Relaxed structures from a DFT study of these cases:
- a 2-atom Ni cluster on hydroxylated monoclinic HfO2(-111), with 2.3 terminal OH and 2.3 bridging OH per nm²
- a single Ni adatom on hydroxylated monoclinic HfO2(-111), with 2.3 terminal OH and 2.3 bridging OH per nm²
- a 3-atom Ni cluster on hydroxylated monoclinic HfO2(-111), with 2.3 terminal OH and 2.3 bridging OH per nm²
- a 4-atom Ni cluster on hydroxylated monoclinic HfO2(-111), with 2.3 terminal OH and 2.3 bridging OH per nm²
- a 5-atom Ni cluster on hydroxylated monoclinic HfO2(-111), with 2.3 terminal OH and 2.3 bridging OH per nm²
- a 6-atom Ni cluster on hydroxylated monoclinic HfO2(-111), with 2.3 terminal OH and 2.3 bridging OH per nm²

They can include metastable forms and reference structures, such as a clean host or a free molecule. Learned potentials proposed many of the starting structures, and made any amorphous part.

A slab (H12Hf36Ni5O78, net moment 4 μB), relaxed in PBEsol with the first 45 atoms held:
131
Lattice="11.8704 0 0 -4.9449 11.0328 0 0 0 29.8" pbc="T T F"
H 5.752 0.768 2.002
H 0.146 4.445 2.002
H 6.412 8.123 2.002
O 6.536 0.736 2.554
O 0.931 4.414 2.554
O 7.197 8.091 2.554
H 7.313 2.318 2.788
H 1.708 5.995 2.788
H -3.897 9.673 2.788
O 7.826 3.063 3.194
O 2.221 6.74 3.194
O -3.384 10.418 3.194
O 10.59 0.437 3.717
O 4.985 4.115 3.717
O -0.62 7.792 3.717
O 4.18 0.523 3.891
O -1.425 4.201 3.891
O 4.84 7.878 3.891
O 1.743 1.993 4.308
Hf 9.5 2.306 4.263
O 8.008 5.67 4.308
Hf 3.895 5.984 4.263
O 2.403 9.348 4.308
Hf -1.71 9.662 4.263
Hf 6.26 0.164 4.484
O 8.253 0.694 4.527
Hf 3.756 2.563 4.467
Hf 0.655 3.842 4.484
O 2.648 4.372 4.527
Hf -1.849 6.241 4.467
Hf 6.92 7.519 4.484
O -2.957 8.05 4.527
Hf 4.416 9.918 4.467
Hf 0.508 0.409 4.787
Hf 6.773 4.087 4.787
Hf 1.168 7.764 4.787
O 5.818 2.115 5.187
O 0.212 5.793 5.187
O 6.478 9.47 5.187
O -0.556 2.245 5.378
O 5.71 5.923 5.378
O 0.105 9.6 5.378
O 8.502 3.201 5.728
O 2.897 6.879 5.728
O -2.708 10.556 5.728
O 3.715 2.796 6.431
O -1.912 6.453 6.43
O 4.369 10.149 6.437
O 6.626 0.155 6.785
O 1.008 3.827 6.812
O 7.284 7.523 6.79
O 0.21 0.303 6.949
O 6.468 3.974 6.942
O 0.873 7.664 6.937
Hf 5.5 1.971 7.285
Hf -0.139 5.661 7.309
Hf 6.16 9.334 7.284
Hf 6.001 5.973 7.523
Hf 0.396 9.648 7.536
O 4.215 0.416 7.55
Hf -0.266 2.287 7.596
O -1.39 4.078 7.608
O 4.877 7.771 7.552
O 9.626 1.67 7.7
O 4.035 5.354 7.711
Hf 2.909 7.18 7.737
O -1.575 9.054 7.707
Hf -2.704 10.855 7.746
Hf 8.509 3.479 7.755
Hf 8.359 0.123 8.009
Hf 2.758 3.79 7.983
Hf -2.825 7.488 8.015
O 1.798 1.799 8.348
O 8.009 5.48 8.334
O 2.429 9.159 8.343
O 7.224 1.938 8.528
O 1.646 5.642 8.504
O -3.985 9.324 8.537
O -1.079 6.661 8.828
O 4.53 2.919 8.867
O 5.189 10.288 8.872
O -0.251 2.499 9.62
O 5.982 6.328 9.56
O 0.436 10.059 9.552
O 8.805 3.517 9.893
O 3.242 7.223 9.893
O -2.381 10.886 9.921
O 2.438 3.685 10.092
O -3.173 7.395 10.104
O 3.067 11.027 10.126
Hf 7.689 5.356 10.424
Hf 1.466 1.674 10.488
Hf 2.164 9.074 10.468
O 0.024 5.058 10.725
Hf 1.982 5.648 10.715
Hf 7.67 1.989 10.841
Hf 4.488 3.224 10.81
O 0.932 7.496 10.831
Hf -3.583 9.313 10.829
Hf 5.165 10.551 10.822
O 6.463 3.814 10.858
Hf -1.069 6.9 10.891
O 0.266 0.091 11.02
O 5.681 1.437 11.028
O 6.315 8.75 10.987
Hf -0.571 10.886 11.039
Hf 4.999 7.154 11.064
Hf -1.295 3.485 11.164
O 9.71 1.476 11.304
O 4.009 5.269 11.447
O -2.394 5.352 11.379
O 3.279 1.682 11.547
O -1.513 9.018 11.461
O 3.922 8.994 11.568
O 6.67 6.303 12.11
O 0.998 9.921 12.128
O 0.591 2.727 12.169
H 1.151 3.51 12.398
H 7.278 6.934 12.559
H 0.64 9.156 12.634
O 1.605 5.413 12.819
O 7.634 2.05 12.928
O -3.52 8.938 12.9
Ni -1.855 7.827 13.146
Ni 9.009 3.253 13.312
Ni -2.233 5.511 13.279
Ni -0.097 6.265 13.348
H 6.809 2.059 13.44
H 2.39 5.437 13.395
H 7.605 9.005 13.517
Ni -0.733 3.869 13.628

A slab (H12Hf36Ni5O78, net moment 4 μB), relaxed in rev-vdW-DF2 with the first 45 atoms held:
131
Lattice="11.8704 0 0 -4.9449 11.0328 0 0 0 29.8" pbc="T T F"
H 5.752 0.768 2.002
H 0.146 4.445 2.002
H 6.412 8.123 2.002
O 6.536 0.736 2.554
O 0.931 4.414 2.554
O 7.197 8.091 2.554
H 7.313 2.318 2.788
H 1.708 5.995 2.788
H -3.897 9.673 2.788
O 7.826 3.063 3.194
O 2.221 6.74 3.194
O -3.384 10.418 3.194
O 10.59 0.437 3.717
O 4.985 4.115 3.717
O -0.62 7.792 3.717
O 4.18 0.523 3.891
O -1.425 4.201 3.891
O 4.84 7.878 3.891
O 1.743 1.993 4.308
Hf 9.5 2.306 4.263
O 8.008 5.67 4.308
Hf 3.895 5.984 4.263
O 2.403 9.348 4.308
Hf -1.71 9.662 4.263
Hf 6.26 0.164 4.484
O 8.253 0.694 4.527
Hf 3.756 2.563 4.467
Hf 0.655 3.842 4.484
O 2.648 4.372 4.527
Hf -1.849 6.241 4.467
Hf 6.92 7.519 4.484
O -2.957 8.05 4.527
Hf 4.416 9.918 4.467
Hf 0.508 0.409 4.787
Hf 6.773 4.087 4.787
Hf 1.168 7.764 4.787
O 5.818 2.115 5.187
O 0.212 5.793 5.187
O 6.478 9.47 5.187
O -0.556 2.245 5.378
O 5.71 5.923 5.378
O 0.105 9.6 5.378
O 8.502 3.201 5.728
O 2.897 6.879 5.728
O -2.708 10.556 5.728
O 3.716 2.805 6.446
O -1.91 6.465 6.443
O 4.366 10.148 6.449
O 6.634 0.16 6.799
O 1.013 3.832 6.823
O 7.29 7.519 6.806
O 0.204 0.299 6.971
O 6.466 3.971 6.964
O 0.865 7.659 6.96
Hf 5.498 1.978 7.306
Hf -0.132 5.663 7.327
Hf 6.161 9.335 7.304
O 4.21 0.414 7.541
Hf -0.268 2.29 7.626
O -1.395 4.076 7.598
Hf 5.998 5.973 7.552
O 4.873 7.767 7.564
Hf 0.398 9.65 7.562
O 9.629 1.661 7.732
O 4.036 5.348 7.736
O -1.567 9.039 7.75
Hf 8.515 3.477 7.775
Hf 2.904 7.172 7.761
Hf -2.703 10.853 7.762
Hf 8.358 0.109 8.031
Hf 2.753 3.789 8.016
Hf -2.827 7.471 8.041
O 1.792 1.802 8.36
O 8.014 5.475 8.362
O 2.432 9.154 8.369
O 1.633 5.637 8.548
O 7.223 1.941 8.573
O -3.985 9.314 8.569
O 4.523 2.89 8.915
O -1.108 6.59 8.884
O 5.183 10.26 8.909
O 5.991 6.346 9.606
O 0.458 10.122 9.582
O -0.254 2.555 9.664
O 8.853 3.52 9.948
O 3.262 7.213 9.938
O -2.348 10.902 9.939
O 2.44 3.699 10.137
O -3.174 7.386 10.16
O 3.073 11.027 10.163
Hf 1.489 1.685 10.507
Hf 7.71 5.36 10.461
Hf 2.167 9.07 10.509
O 0.883 7.516 10.719
Hf 1.991 5.667 10.806
O 0.256 0.084 10.934
Hf 7.683 1.987 10.869
Hf 4.492 3.228 10.868
O 6.475 3.815 10.854
O 0.039 5.068 10.917
Hf -1.084 6.909 10.942
Hf -3.578 9.329 10.858
Hf 5.167 10.547 10.869
O 5.705 1.448 11.149
Hf 5.004 7.146 11.141
O 6.33 8.739 11.088
Hf -0.556 10.893 11.099
Hf -1.258 3.481 11.295
O 9.695 1.47 11.389
O 4.023 5.236 11.515
O 9.46 5.333 11.504
O -1.493 9.012 11.462
O 3.273 1.679 11.622
O 3.92 8.986 11.632
O 0.517 2.583 12.135
O 6.663 6.248 12.188
O 1.028 9.914 12.184
H 7.259 6.794 12.742
H 0.723 9.181 12.762
O 1.797 6.128 12.879
O 7.758 2.324 12.966
H 0.791 2.798 13.042
O -3.455 9.245 12.967
Ni -1.87 8.002 13.254
H 6.93 2.573 13.412
Ni -2.184 5.721 13.368
Ni 9.267 3.354 13.505
H 2.484 5.83 13.499
Ni -0.019 6.502 13.48
H 7.647 9.293 13.556
Ni -0.763 4.364 14.373

A slab (H12Hf36Ni5O78, net moment 2 μB), relaxed in PBEsol with the first 45 atoms held:
131
Lattice="11.8704 0 0 -4.9449 11.0328 0 0 0 29.8" pbc="T T F"
H 5.752 0.768 2.002
H 0.146 4.445 2.002
H 6.412 8.123 2.002
O 6.536 0.736 2.554
O 0.931 4.414 2.554
O 7.197 8.091 2.554
H 7.313 2.318 2.788
H 1.708 5.995 2.788
H -3.897 9.673 2.788
O 7.826 3.063 3.194
O 2.221 6.74 3.194
O -3.384 10.418 3.194
O 10.59 0.437 3.717
O 4.985 4.115 3.717
O -0.62 7.792 3.717
O 4.18 0.523 3.891
O -1.425 4.201 3.891
O 4.84 7.878 3.891
O 1.743 1.993 4.308
Hf 9.5 2.306 4.263
O 8.008 5.67 4.308
Hf 3.895 5.984 4.263
O 2.403 9.348 4.308
Hf -1.71 9.662 4.263
Hf 6.26 0.164 4.484
O 8.253 0.694 4.527
Hf 3.756 2.563 4.467
Hf 0.655 3.842 4.484
O 2.648 4.372 4.527
Hf -1.849 6.241 4.467
Hf 6.92 7.519 4.484
O -2.957 8.05 4.527
Hf 4.416 9.918 4.467
Hf 0.508 0.409 4.787
Hf 6.773 4.087 4.787
Hf 1.168 7.764 4.787
O 5.818 2.115 5.187
O 0.212 5.793 5.187
O 6.478 9.47 5.187
O -0.556 2.245 5.378
O 5.71 5.923 5.378
O 0.105 9.6 5.378
O 8.502 3.201 5.728
O 2.897 6.879 5.728
O -2.708 10.556 5.728
O 3.691 2.786 6.434
O -1.886 6.457 6.439
O 4.373 10.15 6.425
O 6.607 0.171 6.782
O 1.027 3.846 6.82
O 7.284 7.512 6.796
O 0.202 0.297 6.934
O 6.473 3.989 6.95
O 0.867 7.643 6.95
Hf 5.464 1.989 7.302
Hf -0.1 5.648 7.291
Hf 6.156 9.332 7.284
Hf -0.26 2.293 7.544
O 4.872 7.778 7.534
Hf 0.393 9.648 7.538
O 4.208 0.396 7.567
O -1.382 4.092 7.567
Hf 5.986 5.977 7.591
O 9.639 1.693 7.699
Hf 8.51 3.507 7.743
O 4.019 5.369 7.721
Hf 2.912 7.192 7.738
O -1.579 9.019 7.705
Hf -2.703 10.841 7.752
Hf 8.361 0.135 7.958
Hf -2.845 7.469 7.986
Hf 2.788 3.777 8.057
O 8.039 5.484 8.347
O 2.419 9.194 8.303
O 1.734 1.773 8.354
O 7.243 1.964 8.501
O -3.984 9.304 8.527
O 1.641 5.637 8.586
O 5.195 10.335 8.84
O 4.488 2.898 8.857
O -1.064 6.583 8.884
O -0.274 2.63 9.594
O 6.035 6.377 9.6
O 0.38 9.924 9.57
O 3.241 7.34 9.843
O 8.855 3.545 9.9
O -2.392 10.873 9.909
O 8.033 0.027 10.057
O 2.369 3.594 10.146
O -3.158 7.36 10.08
Hf 2.145 9.084 10.45
Hf 1.469 1.67 10.492
Hf 7.737 5.399 10.454
Hf 7.594 1.969 10.717
O 6.519 3.797 10.742
Hf 2.04 5.704 10.733
O 5.609 1.349 10.778
Hf -1.101 6.904 10.829
O 6.234 8.774 10.849
Hf -3.64 9.281 10.791
Hf 5.149 10.6 10.793
Hf 4.527 3.188 10.928
O 4.107 5.231 10.931
O 0.887 7.507 10.865
O 0.228 0.094 10.973
Hf -1.247 3.492 11.082
O 0.098 5.123 11.135
Hf -0.601 10.789 11.079
Hf 4.907 7.212 11.151
O 9.619 1.613 11.44
O -2.338 5.348 11.535
O -1.558 8.913 11.45
O 3.906 9.138 11.571
O 3.148 1.457 11.723
O 0.381 2.603 12.141
O 1.099 10.022 12.12
O 6.697 6.385 12.171
O 3.045 6.722 12.448
H 7.26 7.208 12.539
H 1.595 10.772 12.537
H 0.998 3.196 12.631
O 7.974 8.508 12.701
O 7.288 1.52 12.793
Ni 3.643 4.828 12.844
H 2.621 7.365 13.044
Ni 3.684 2.519 13.187
H -3.065 8.434 13.198
H 8.13 1.512 13.284
Ni 5.941 5.002 13.273
Ni 5.97 2.729 13.422
Ni 4.531 3.944 14.714

A slab (H12Hf36Ni5O78, net moment 2 μB), relaxed in rev-vdW-DF2 with the first 45 atoms held:
131
Lattice="11.8704 0 0 -4.9449 11.0328 0 0 0 29.8" pbc="T T F"
H 5.752 0.768 2.002
H 0.146 4.445 2.002
H 6.412 8.123 2.002
O 6.536 0.736 2.554
O 0.931 4.414 2.554
O 7.197 8.091 2.554
H 7.313 2.318 2.788
H 1.708 5.995 2.788
H -3.897 9.673 2.788
O 7.826 3.063 3.194
O 2.221 6.74 3.194
O -3.384 10.418 3.194
O 10.59 0.437 3.717
O 4.985 4.115 3.717
O -0.62 7.792 3.717
O 4.18 0.523 3.891
O -1.425 4.201 3.891
O 4.84 7.878 3.891
O 1.743 1.993 4.308
Hf 9.5 2.306 4.263
O 8.008 5.67 4.308
Hf 3.895 5.984 4.263
O 2.403 9.348 4.308
Hf -1.71 9.662 4.263
Hf 6.26 0.164 4.484
O 8.253 0.694 4.527
Hf 3.756 2.563 4.467
Hf 0.655 3.842 4.484
O 2.648 4.372 4.527
Hf -1.849 6.241 4.467
Hf 6.92 7.519 4.484
O -2.957 8.05 4.527
Hf 4.416 9.918 4.467
Hf 0.508 0.409 4.787
Hf 6.773 4.087 4.787
Hf 1.168 7.764 4.787
O 5.818 2.115 5.187
O 0.212 5.793 5.187
O 6.478 9.47 5.187
O -0.556 2.245 5.378
O 5.71 5.923 5.378
O 0.105 9.6 5.378
O 8.502 3.201 5.728
O 2.897 6.879 5.728
O -2.708 10.556 5.728
O 4.367 10.145 6.439
O 3.687 2.785 6.452
O -1.892 6.454 6.455
O 6.611 0.17 6.796
O 1.032 3.845 6.837
O 7.288 7.507 6.812
O 0.199 0.295 6.952
O 6.469 3.985 6.969
O 0.862 7.637 6.971
Hf 5.464 1.993 7.327
Hf -0.101 5.651 7.315
Hf 6.157 9.334 7.306
O 4.207 0.395 7.593
Hf -0.26 2.289 7.569
O -1.384 4.09 7.592
Hf 5.986 5.972 7.619
O 4.871 7.776 7.566
Hf 0.393 9.644 7.562
O 9.636 1.685 7.713
O 4.017 5.359 7.74
O -1.579 9.009 7.722
Hf 8.508 3.5 7.761
Hf 2.91 7.184 7.758
Hf -2.705 10.833 7.772
Hf 8.358 0.125 7.986
Hf -2.849 7.459 8.021
Hf 2.787 3.764 8.09
O 2.421 9.187 8.332
O 1.737 1.768 8.386
O 8.039 5.477 8.382
O 7.236 1.961 8.542
O 1.637 5.627 8.628
O -3.989 9.297 8.559
O 4.497 2.896 8.908
O -1.067 6.57 8.93
O 5.198 10.33 8.879
O -0.279 2.621 9.635
O 6.03 6.359 9.643
O 0.378 9.917 9.608
O 8.855 3.538 9.937
O 3.25 7.332 9.881
O -2.386 10.86 9.944
O 8.027 0.018 10.1
O -3.166 7.35 10.136
O 2.373 3.586 10.2
Hf 1.468 1.659 10.538
Hf 7.733 5.385 10.504
Hf 2.146 9.075 10.495
O 5.607 1.34 10.841
Hf 7.593 1.96 10.779
O 6.519 3.79 10.847
Hf 2.042 5.69 10.794
Hf 5.149 10.595 10.846
Hf -1.104 6.892 10.889
O 0.884 7.497 10.905
O 6.232 8.754 10.882
Hf -3.64 9.27 10.866
O 0.228 0.087 11.026
Hf 4.516 3.175 11.003
O 4.115 5.221 11.023
Hf -1.25 3.48 11.144
Hf -0.605 10.773 11.136
O 0.097 5.11 11.194
Hf 4.899 7.209 11.207
O 9.621 1.599 11.5
O -1.552 8.899 11.513
O -2.353 5.332 11.617
O 3.901 9.137 11.64
O 3.141 1.436 11.785
O 0.379 2.587 12.211
O 1.098 9.992 12.19
O 6.676 6.357 12.255
O 3.033 6.735 12.52
H 7.22 7.144 12.636
H 1.602 10.706 12.643
H 0.985 3.166 12.728
O 7.964 8.579 12.8
O 7.307 1.567 12.872
Ni 3.607 4.805 12.956
H 2.603 7.386 13.1
Ni 3.659 2.479 13.293
H -3.1 8.539 13.34
H 8.144 1.557 13.37
Ni 5.916 5.004 13.459
Ni 5.951 2.723 13.583
Ni 4.456 3.915 14.874

A slab (H12Hf36Ni6O78, net moment 4 μB), relaxed in r2SCAN+rVV10 with the first 45 atoms held:
132
Lattice="11.8704 0 0 -4.9449 11.0328 0 0 0 29.8" pbc="T T F"
H 5.752 0.768 2.002
H 0.146 4.445 2.002
H 6.412 8.123 2.002
O 6.536 0.736 2.554
O 0.931 4.414 2.554
O 7.197 8.091 2.554
H 7.313 2.318 2.788
H 1.708 5.995 2.788
H -3.897 9.673 2.788
O 7.826 3.063 3.194
O 2.221 6.74 3.194
O -3.384 10.418 3.194
O 10.59 0.437 3.717
O 4.985 4.115 3.717
O -0.62 7.792 3.717
O 4.18 0.523 3.891
O -1.425 4.201 3.891
O 4.84 7.878 3.891
O 1.743 1.993 4.308
Hf 9.5 2.306 4.263
O 8.008 5.67 4.308
Hf 3.895 5.984 4.263
O 2.403 9.348 4.308
Hf -1.71 9.662 4.263
Hf 6.26 0.164 4.484
O 8.253 0.694 4.527
Hf 3.756 2.563 4.467
Hf 0.655 3.842 4.484
O 2.648 4.372 4.527
Hf -1.849 6.241 4.467
Hf 6.92 7.519 4.484
O -2.957 8.05 4.527
Hf 4.416 9.918 4.467
Hf 0.508 0.409 4.787
Hf 6.773 4.087 4.787
Hf 1.168 7.764 4.787
O 5.818 2.115 5.187
O 0.212 5.793 5.187
O 6.478 9.47 5.187
O -0.556 2.245 5.378
O 5.71 5.923 5.378
O 0.105 9.6 5.378
O 8.502 3.201 5.728
O 2.897 6.879 5.728
O -2.708 10.556 5.728
O 3.71 2.783 6.432
O -1.914 6.446 6.438
O 4.37 10.134 6.437
O 6.621 0.151 6.787
O 1.001 3.835 6.808
O 7.285 7.521 6.799
O 6.462 3.969 6.943
O 0.867 7.658 6.941
O 0.204 0.293 6.953
Hf 5.498 1.977 7.292
Hf -0.144 5.671 7.332
Hf 6.163 9.331 7.292
Hf 6 5.965 7.529
Hf 0.387 9.638 7.538
O 4.219 0.417 7.583
Hf -0.272 2.285 7.594
O -1.389 4.079 7.627
O 4.883 7.767 7.582
O 9.621 1.666 7.685
O 4.027 5.348 7.688
Hf 2.915 7.162 7.731
O -1.584 9.055 7.7
Hf -2.704 10.864 7.74
Hf 8.512 3.483 7.755
Hf 8.363 0.117 7.994
Hf 2.747 3.784 7.979
Hf -2.814 7.465 8.03
O 1.783 1.814 8.327
O 8.009 5.471 8.338
O 2.45 9.144 8.327
O 7.224 1.939 8.53
O 1.639 5.641 8.519
O -3.976 9.317 8.558
O 4.528 2.943 8.866
O -1.072 6.675 8.863
O 5.201 10.302 8.869
O -0.277 2.459 9.627
O 5.953 6.257 9.569
O 0.454 9.999 9.56
O 8.793 3.514 9.891
O 3.205 7.212 9.902
O -2.417 10.943 9.888
O 2.415 3.667 10.093
O -3.218 7.335 10.116
O 3.063 11.002 10.107
Hf 7.686 5.335 10.449
Hf 2.191 9.058 10.432
Hf 1.442 1.678 10.495
O -0.008 5.05 10.719
Hf 1.948 5.615 10.745
Hf 7.649 1.97 10.819
Hf 4.478 3.217 10.814
Hf -3.592 9.286 10.779
Hf 5.172 10.534 10.825
O 5.65 1.41 10.932
O 6.459 3.783 10.927
O 6.294 8.717 10.921
Hf -1.134 6.884 10.981
O 0.931 7.525 10.989
Hf -0.622 10.884 10.983
O 0.277 0.053 11.079
Hf 4.988 7.127 11.061
Hf -1.325 3.475 11.177
O -1.53 9.034 11.229
O 9.69 1.442 11.307
O 3.997 5.252 11.438
O 9.429 5.335 11.478
O 3.27 1.671 11.561
O 3.911 8.996 11.583
O 6.649 6.306 12.117
O 0.584 2.681 12.188
O 1.035 9.96 12.174
H 1.148 3.447 12.439
H 7.232 6.981 12.515
H 1.571 10.577 12.696
O 1.607 5.191 12.796
O -3.543 8.608 12.84
O 7.505 1.701 12.914
Ni 0.343 8.116 12.907
Ni 8.964 2.897 13.246
H 6.684 1.966 13.341
Ni -1.897 7.593 13.341
H 2.365 5.287 13.382
Ni -0.191 5.944 13.424
Ni 9.489 5.167 13.464
H 7.69 8.903 13.497
Ni -0.777 3.56 13.593

A slab (H12Hf36Ni6O78, net moment 4 μB), relaxed in r2SCAN+rVV10 with the first 45 atoms held:
132
Lattice="11.8704 0 0 -4.9449 11.0328 0 0 0 29.8" pbc="T T F"
H 5.752 0.768 2.002
H 0.146 4.445 2.002
H 6.412 8.123 2.002
O 6.536 0.736 2.554
O 0.931 4.414 2.554
O 7.197 8.091 2.554
H 7.313 2.318 2.788
H 1.708 5.995 2.788
H -3.897 9.673 2.788
O 7.826 3.063 3.194
O 2.221 6.74 3.194
O -3.384 10.418 3.194
O 10.59 0.437 3.717
O 4.985 4.115 3.717
O -0.62 7.792 3.717
O 4.18 0.523 3.891
O -1.425 4.201 3.891
O 4.84 7.878 3.891
O 1.743 1.993 4.308
Hf 9.5 2.306 4.263
O 8.008 5.67 4.308
Hf 3.895 5.984 4.263
O 2.403 9.348 4.308
Hf -1.71 9.662 4.263
Hf 6.26 0.164 4.484
O 8.253 0.694 4.527
Hf 3.756 2.563 4.467
Hf 0.655 3.842 4.484
O 2.648 4.372 4.527
Hf -1.849 6.241 4.467
Hf 6.92 7.519 4.484
O -2.957 8.05 4.527
Hf 4.416 9.918 4.467
Hf 0.508 0.409 4.787
Hf 6.773 4.087 4.787
Hf 1.168 7.764 4.787
O 5.818 2.115 5.187
O 0.212 5.793 5.187
O 6.478 9.47 5.187
O -0.556 2.245 5.378
O 5.71 5.923 5.378
O 0.105 9.6 5.378
O 8.502 3.201 5.728
O 2.897 6.879 5.728
O -2.708 10.556 5.728
O 3.709 2.784 6.432
O -1.913 6.448 6.435
O 4.37 10.137 6.438
O 6.623 0.149 6.786
O 1.002 3.836 6.808
O 7.286 7.521 6.798
O 6.46 3.969 6.943
O 0.87 7.661 6.941
O 0.204 0.297 6.952
Hf 5.5 1.975 7.291
Hf -0.143 5.671 7.327
Hf 6.162 9.333 7.292
Hf 6 5.965 7.528
Hf 0.388 9.639 7.539
O 4.219 0.417 7.581
Hf -0.274 2.287 7.596
O -1.388 4.081 7.622
O 4.882 7.768 7.575
O 9.622 1.665 7.686
O 4.027 5.348 7.696
Hf 2.916 7.166 7.733
O -1.583 9.056 7.701
Hf -2.705 10.866 7.741
Hf 8.511 3.481 7.756
Hf 8.363 0.118 7.999
Hf 2.748 3.784 7.977
Hf -2.817 7.47 8.023
O 1.779 1.815 8.331
O 8.01 5.469 8.334
O 2.45 9.145 8.332
O 7.223 1.936 8.527
O 1.637 5.643 8.521
O -3.978 9.322 8.554
O 4.526 2.933 8.867
O -1.068 6.677 8.857
O 5.202 10.3 8.874
O -0.277 2.479 9.63
O 5.963 6.279 9.564
O 0.46 10.012 9.56
O 8.808 3.502 9.884
O 3.217 7.217 9.903
O -2.413 10.946 9.888
O 2.417 3.671 10.091
O -3.212 7.35 10.103
O 3.069 11.009 10.116
Hf 7.687 5.336 10.444
Hf 2.196 9.061 10.44
Hf 1.442 1.682 10.494
Hf 1.963 5.618 10.738
Hf 7.66 1.975 10.834
Hf 4.484 3.217 10.813
O 0.003 5.068 10.776
Hf -3.583 9.288 10.786
Hf 5.178 10.54 10.83
O 6.464 3.782 10.903
O 6.304 8.726 10.948
O 5.658 1.414 10.966
Hf -1.133 6.902 10.957
O 0.938 7.518 10.969
Hf -0.618 10.889 10.985
O 0.283 0.06 11.075
Hf 4.999 7.135 11.064
Hf -1.331 3.484 11.187
O -1.516 9.036 11.222
O 9.704 1.446 11.317
O 4.014 5.251 11.428
O 9.446 5.344 11.419
O 3.265 1.677 11.56
O 3.915 9.002 11.586
O 6.647 6.286 12.111
O 0.56 2.694 12.188
O 1.009 9.933 12.181
H 1.12 3.465 12.43
H 7.256 6.906 12.552
H 1.54 10.523 12.734
O 1.673 5.193 12.796
O -3.491 8.608 12.836
O 7.536 1.767 12.93
Ni 0.33 8.045 12.868
Ni 9.004 2.962 13.226
H 2.471 5.248 13.333
Ni -1.929 7.51 13.341
H 6.719 2.028 13.364
Ni -2.128 5.159 13.36
H 7.711 8.824 13.494
Ni -0.043 5.892 13.638
Ni -0.694 3.47 13.789

A slab (H12Hf36Ni6O78, net moment 4 μB), relaxed in r2SCAN+rVV10 with the first 45 atoms held:
132
Lattice="11.8704 0 0 -4.9449 11.0328 0 0 0 29.8" pbc="T T F"
H 5.752 0.768 2.002
H 0.146 4.445 2.002
H 6.412 8.123 2.002
O 6.536 0.736 2.554
O 0.931 4.414 2.554
O 7.197 8.091 2.554
H 7.313 2.318 2.788
H 1.708 5.995 2.788
H -3.897 9.673 2.788
O 7.826 3.063 3.194
O 2.221 6.74 3.194
O -3.384 10.418 3.194
O 10.59 0.437 3.717
O 4.985 4.115 3.717
O -0.62 7.792 3.717
O 4.18 0.523 3.891
O -1.425 4.201 3.891
O 4.84 7.878 3.891
O 1.743 1.993 4.308
Hf 9.5 2.306 4.263
O 8.008 5.67 4.308
Hf 3.895 5.984 4.263
O 2.403 9.348 4.308
Hf -1.71 9.662 4.263
Hf 6.26 0.164 4.484
O 8.253 0.694 4.527
Hf 3.756 2.563 4.467
Hf 0.655 3.842 4.484
O 2.648 4.372 4.527
Hf -1.849 6.241 4.467
Hf 6.92 7.519 4.484
O -2.957 8.05 4.527
Hf 4.416 9.918 4.467
Hf 0.508 0.409 4.787
Hf 6.773 4.087 4.787
Hf 1.168 7.764 4.787
O 5.818 2.115 5.187
O 0.212 5.793 5.187
O 6.478 9.47 5.187
O -0.556 2.245 5.378
O 5.71 5.923 5.378
O 0.105 9.6 5.378
O 8.502 3.201 5.728
O 2.897 6.879 5.728
O -2.708 10.556 5.728
O 3.7 2.788 6.427
O -1.894 6.473 6.435
O 4.38 10.159 6.431
O 6.617 0.153 6.805
O 1.019 3.843 6.789
O 7.291 7.514 6.783
O 0.199 0.296 6.948
O 6.47 3.985 6.943
O 0.865 7.657 6.953
Hf 5.476 1.985 7.307
Hf -0.104 5.66 7.288
Hf 6.16 9.333 7.289
Hf -0.273 2.296 7.529
O -1.39 4.093 7.541
Hf 6.001 5.973 7.54
O 4.873 7.77 7.52
O 4.215 0.401 7.576
Hf 0.391 9.646 7.596
O 9.641 1.675 7.723
Hf 8.515 3.503 7.742
O 4.039 5.368 7.736
Hf 2.909 7.184 7.745
O -1.581 9.023 7.713
Hf -2.69 10.839 7.755
Hf 8.36 0.112 7.985
Hf 2.775 3.802 8.002
Hf -2.85 7.47 7.999
O 1.75 1.804 8.324
O 8.041 5.482 8.334
O 2.452 9.161 8.332
O 7.244 1.964 8.509
O 1.624 5.647 8.531
O -3.983 9.3 8.536
O 4.491 2.918 8.84
O -1.081 6.595 8.873
O 5.178 10.245 8.877
O 6.075 6.46 9.543
O -0.268 2.681 9.567
O 0.424 9.929 9.62
O 8.875 3.546 9.897
O 3.251 7.231 9.906
O -2.367 10.878 9.901
O 8.047 0.026 10.091
O 2.432 3.72 10.105
O -3.189 7.353 10.116
Hf 1.441 1.693 10.408
Hf 7.775 5.401 10.464
Hf 2.148 9.051 10.476
O 6.493 3.845 10.624
Hf 7.601 2.001 10.736
O 0.205 0.147 10.781
Hf 2.026 5.656 10.799
Hf -1.094 6.884 10.821
Hf -3.53 9.348 10.804
Hf 5.154 10.591 10.818
O 5.654 1.422 10.885
Hf 4.531 3.255 10.867
O 0.923 7.449 10.916
O 0.065 5.072 11.023
Hf 5.054 7.222 11.047
Hf -1.26 3.482 11.086
O 6.373 8.81 11.109
Hf -0.598 10.859 11.21
O -1.517 8.835 11.325
O 9.639 1.56 11.441
O 3.209 1.665 11.395
O 4.116 5.333 11.389
O -2.335 5.325 11.565
O 3.943 9.035 11.554
O 0.408 2.584 12.123
O 6.625 6.224 12.119
O 1.19 10.007 12.074
H 1.001 3.132 12.659
H 6.323 5.491 12.687
O 7.457 2.563 12.776
O 2.156 5.504 12.887
O -3.371 9.838 12.852
H 1.237 9.905 13.028
Ni 3.531 2.002 13.204
Ni 3.812 4.384 13.197
H -4.155 10.238 13.242
H 8.055 2.088 13.361
Ni 5.665 2.79 13.505
H 1.406 5.53 13.485
Ni -1.784 10.748 13.482
Ni 4.765 0.83 14.702
Ni 4.058 3.055 15.08
